- β-silicon nitride, substitutional yttrium on the silicon site (Y$_\text{Si}$), defect charge -1, concentration 1e20 cm⁻³, carrier-phonon scattering not included: HSE06 (partly with r2SCAN force constants) + T-matrix and Boltzmann transport (remark: the same calculation in r2SCAN missed its lab check on dopants that give free carriers; the defect's scattering is probably a little low; this method makes the pure crystal's conductivity far too high) mean phonon-defect scattering rate from the force-constant change alone (2 THz) 3.8 ns⁻¹, mean phonon-defect scattering rate from the force-constant change alone (3 THz) 55 ns⁻¹, mean phonon-defect scattering rate from the force-constant change alone (4 THz) 210 ns⁻¹, mean phonon-defect scattering rate from the force-constant change alone (6 THz) 260 ns⁻¹, mean phonon-defect scattering rate from the force-constant change alone (8 THz) 190 ns⁻¹, mean phonon-defect scattering rate from the force-constant change alone (12 THz) 140 ns⁻¹
- amorphous InGaZnO4 (cooled at 3 K/ps), Zn atom (bonded to 3 O; to 4 O without the defect; 2.83 Å from the defect) at interstitial H (charge -1; as a hydroxyl; nearest metals In at 2.5 Å, In at 2.5 Å, In at 2.7 Å, Zn at 2.8 Å and Zn at 2.8 Å): DFT-r2SCAN (remark: not checked against measurements; a learned potential made the glass; it may ionize in a larger cell; metals trap two of the electrons, and in HSE06 such forms are almost never as stable as charge +1; includes a lasting rearrangement of the glass; without the cell's charged background, about 0.2 eV higher per unit of positive charge; with the core hole its sign may differ) initial-state Zn 1s binding-energy shift (relative to its element's mean in the defect-free film) 0.79 eV, initial-state Zn 1s binding-energy shift (relative to the same atom without the defect) 0.87 eV
- dissociative (e,2e) reaction of gas-phase CH$_{2}$FCHF leading to neutral CH$_{2}$FCF and the H⁺ ion, parent molecule: 1,2-difluoroethyl radical: PBE0-D3(BJ)//ωB97X-D3(BJ) (remark: not checked against measurements) thermochemical threshold energy at 0 K 17.62 eV
- adsorbate-free amorphous HfO$_{2}$, full inhibitor layer of butanethiol (bound by BuSH → C4H9S* + H*), 0.8 molecules per nm² in a 1.19 nm² surface cell: r2SCAN+rVV10 (remark: one more molecule would fit; one patch of a glass that a learned potential made) mean length of the S-Hf bonds to the surface 2.49 Å, mean Bader charge of a molecule's largest adsorbed fragment -0.57 e, change in the cell's dipole moment from the uninhibited surface (positive if its positive end points outward) 0.12 e Å
- rhodium aluminide (RhAl) (Pm$\bar{3}$m, No. 221), unsupported (110) film with a thickness of 1.05 nm, made, 5 atomic planes, ordered array of 8 O adatoms per nm² on the upper surface, at 300 K, current flow in the [001] direction: RPBE on rescaled r2SCAN geometries (remark: not checked against measurements) ballistic conductance per width (Fermi level shifted by -0.2 eV) 8.67 G₀/nm, ballistic conductance per width (Fermi level shifted by -0.1 eV) 9.03 G₀/nm, ballistic conductance per width (Fermi level shifted by +0.1 eV) 8.24 G₀/nm, ballistic conductance per width (Fermi level shifted by +0.2 eV) 8.35 G₀/nm
- hydroxylated m-ZrO$_{2}$($\bar{1}$11) with 4.5 bridging OH/nm², reaction O-H* + RuO4 → O-RuO3(OH)*, 10 Pa gas pressure, 1.33 nm² cell: transition-state theory on optB88-vdW//r2SCAN+rVV10 (remark: r2SCAN+rVV10 missed its lab check on sticking probabilities; includes a rearrangement of the surface) Arrhenius activation energy of the reaction from the adsorbed state (250 °C) 0.89 eV, log10 of the rate constant of the reaction from the adsorbed state in s⁻¹ (250 °C) 4.7, log10 of the forward rate per site in s⁻¹, ignoring the reverse reaction (250 °C) 2.5
- amorphous In-Ga-Zn oxide (In:Ga:Zn = 3:2:1), Ga atom (with a share of the trapped electrons; neighbours O at 1.88, 1.92 and 1.94 Å; nearest metal In at 2.62 Å; 2.08 Å from the defect) at an O vacancy holding one H (charge -1; as H on metal; the missing O was bonded to 2 In, 1 Ga and 1 Zn; nearest metals Ga at 2.1 Å, In at 2.1 Å, Zn at 2.4 Å, In at 2.5 Å and In at 3.6 Å): r2SCAN ΔSCF (remark: not checked against measurements; a learned potential made the glass; metals trap two of the electrons, and in HSE06 such forms are almost never as stable as charge +1; includes a lasting rearrangement of the glass; without the cell's charged background, about 0.2 eV higher per unit of positive charge) core-level Ga 2p binding-energy shift (relative to its element's mean in the defect-free film) 0.05 eV
- amorphous In-Ga-O with In:Ga = 1:5, H atom (neighbours Ga at 1.53 Å (which has 3 O); nearest O at 2.38 and 2.65 Å) at interstitial H (charge -1; as H on metal; nearest metals Ga at 1.5 Å, Ga at 2.8 Å, Ga at 3.1 Å, Ga at 3.3 Å and In at 3.4 Å): HSE06 on r2SCAN geometries (remark: such values missed their lab check, which had only other elements; a learned potential made the glass; usually not the lowest form at this charge) quadrupole coupling C_Q of ²H 0.082 MHz, field-gradient asymmetry η 0.04
- h-BN-like AlN with 12.5% Hf and 4.17% compensating vacancies on the cation sublattice, constrained to be planar, σ = 0, single SQS configuration, Al$_{40}$Hf$_{6}$N$_{48}$: DFT (LDA) (remark: not checked against measurements) energy relative to the wurtzite phase 100.2 meV per formula unit
- interstitial O in a stack of monoclinic HfO2(010) between Mo(110) electrodes with 5.6 more O per nm², at interface 1, 1.3 Å away from the last atomic plane of the electrode, 9.4×10¹³ cm⁻²: DFT-r2SCAN (remark: one site in one model; not checked against measurements) formation energy at the electrode's Fermi level (against O2 molecules) -3.90 eV
- amorphous In-Zn-O with In:Zn = 2:1, In atom (bonded to 4 O and 1 H; to 5 O without the defect; 2.14 Å from the defect) at an O vacancy holding two H (charge +2; as one H on metal and a hydroxyl; the missing O was bonded to 4 In; nearest metals In at 2.1 Å, In at 2.2 Å, In at 2.7 Å, In at 3.1 Å and In at 3.5 Å): LAK on r2SCAN geometries (remark: such values missed their lab check, which had only other elements; a learned potential made the glass) quadrupole coupling C_Q of ¹¹⁵In -170 MHz
- interstitial Al atom in organosilicate glass (SiCOH) with one methyl per three Si atoms, charge state +1, E$_{F}$ at midgap, averaged over the lowest-energy site of each cell: DD-PBE0 on r2SCAN geometries (remark: not checked against measurements; the glass is a bond-switching model) solution energy (against a free Al atom) -3.26 eV
- hydroxylated wurtzite ZnO(0001), with 5.6 bridging OH per nm², after replacing 5.5 OH per nm² by F, reaction OH(surface) + 1/2 F2(g) → F(surface) + 1/2 O2(g) + 1/2 H2(g), 1.08 nm² cell: RPBE//r2SCAN+rVV10 (remark: not checked against measurements; the polar slab has an unscreened field) mean reaction energy (from zero up to this coverage) -0.76 eV
- gas-phase dissociative attachment (e + Sb(OH)$_{2}$ → OH⁻ + Sb(OH)): CCSD(T)//ωB97X-D3(BJ) (remark: not checked against measurements) thermochemical threshold energy at 0 K 1.62 eV
- amorphous SiO2 with 4.1 OH per nm², reaction O-H* + MoO2Cl2 → O-MoO2Cl* + HCl at a full inhibitor layer of CF3COOH (bound by CF3COOH + OH* → C2O2F3* + H2O; 3.4 per nm²), 1.45 nm² cell, gas at 10 Pa: transition-state theory on HSE06-D3(BJ)//r2SCAN+rVV10 (remark: not checked against measurements; one patch of a glass that a learned potential made; the slab has a lower form; with estimated vibrations) log10 of the net rate per site in s⁻¹, ignoring competing reactions (250 °C) -11.9, log10 of the net rate per site in s⁻¹, ignoring competing reactions (400 °C) -9.4, log10 of the net rate per site in s⁻¹, ignoring competing reactions (550 °C) -7.9
- substrate-free 1L 2H-MoTe$_{2}$ containing an intralayer C interstitial: dielectric-dependent range-separated hybrid r2SCAN most stable charge with Fermi level in mid gap 0.00 e, highest stable charge 2 e, lowest stable charge 0.00 e
- GaAs (F-43m) with S on 3.7% of the As sites (8.1×10²⁰ cm⁻³), periodic array of neutral dopants, at the undoped r2SCAN lattice, no spin-orbit coupling: DFT-r2SCAN (remark: the same calculation in HSE06 missed its lab check) theoretical change in the band gap on doping (between the host-like band edges) -0.136 eV
- Sn-doped antipolar o-ZrO$_{2}$ (Pbca) with Sn on 6.25% of cation sites and 1.56% of O sites vacant without charge compensation, σ = 0, single SQS configuration, Zr$_{30}$Sn$_{2}$O$_{63}$: r2SCAN+rVV10 mean Bader charge of Sn 2.03 e, mean Bader charge of Zr 2.69 e, mean Bader charge of O -1.34 e
- In-Ga-Zn oxide (amorphous, 1:3:6 metal atomic ratio), In atom (neighbours O at 2.09, 2.09, 2.20, 2.21, 2.24 and 2.33 Å; nearest metal Ga at 3.07 Å; 4.95 Å from the defect) at an O vacancy (charge +1; the missing O was bonded to 1 Ga and 2 Zn; nearest metals Zn at 1.6 Å, Ga at 1.8 Å, Zn at 2.4 Å, Zn at 2.6 Å and Ga at 2.8 Å): HSE06 on r2SCAN geometries (remark: not checked against measurements; a learned potential made the glass; this method's Ga and In couplings were 30 to 70% too small in two measured radicals; the isotropic part lacks core polarization; this form is never the stable one in HSE06) isotropic ¹¹⁵In hyperfine coupling 27.6 MHz, principal ¹¹⁵In hyperfine value (smallest in size) 26.0 MHz, principal ¹¹⁵In hyperfine value (middle in size) 26.2 MHz, principal ¹¹⁵In hyperfine value (largest in size) 30.6 MHz
- hydrogenated a-Si containing 10 atomic percent hydrogen (represented by H$_{12}$Si$_{108}$), one H2 molecule, one amorphous cell, at the diffusion path's bottleneck, nearest atom 2.23 Å from its center in the gas-free matrix, minimum penetrant–matrix distance H–Si 2.25 Å: PBE0-D3(BJ) on r2SCAN+rVV10 geometries (remark: not checked against measurements; a learned potential made the glass; for the intact gas, which may also react with the glass; the gas only turns or shifts at the saddle; the barrier is only a lower bound for its path) barrier to permeation (highest point of the easiest path through the glass, relative to the free gas) 1.28 eV, barrier to diffusion (highest point of the easiest path through the glass, relative to the lowest site) 1.04 eV
- α-beryllium oxide, substitutional germanium on the beryllium site (Ge$_\text{Be}$), defect charge of +2: HSE06 (partly with r2SCAN force constants) + T-matrix (remark: not checked against measurements; the defect's scattering is probably a little low; a weak resonance can come from the cell's size) resonant phonon-scattering frequency 5.3 THz
- B + W system (two neutral atoms in free space), lowest electronic state found, relative to the separated-atom limit: scalar-relativistic r2SCAN (remark: not checked against measurements) interaction energy (0.15 Å apart) 10803.9 eV, interaction energy (0.2 Å apart) 5945.6 eV, interaction energy (0.25 Å apart) 3613.6 eV, interaction energy (0.3 Å apart) 2356.6 eV, interaction energy (0.35 Å apart) 1598.9 eV, interaction energy (0.4 Å apart) 1111.6 eV
- amorphous In-Ga oxide (In:Ga = 1:1), O atom (bonded to 1 In and 2 Ga; 3.41 Å from the defect) at an O vacancy (charge +2; the missing O was bonded to 1 In and 2 Ga; nearest metals Ga at 2.3 Å, Ga at 2.3 Å, Ga at 2.6 Å, Ga at 2.8 Å and In at 3.1 Å): LAK on r2SCAN geometries (remark: such values missed their lab check; a learned potential made the glass) quadrupole coupling C_Q of ¹⁷O 2.50 MHz
- tantalum nitride (TaN) (P$\bar{6}$m2, No. 187), WC structure, uniaxial tensile stress along [0001] superimposed on a constant 8 GPa hydrostatic pressure, stress and strain measured from the pressurized state: DFT-r2SCAN (remark: past the first instability in r2SCAN) transverse strain (perpendicular to the load and to [2-1-10], at 17.5% tensile strain) -2.0 %, transverse strain (perpendicular to the load and to [2-1-10], at 20% tensile strain) -2.1 %, transverse strain (perpendicular to the load and to [2-1-10], at 22.5% tensile strain) -2.2 %, transverse strain (perpendicular to the load and to [2-1-10], at 25% tensile strain) -2.2 %, transverse strain (perpendicular to the load and to [2-1-10], at 27.5% tensile strain) -2.3 %, transverse strain (perpendicular to the load and to [2-1-10], at 30% tensile strain) -2.3 %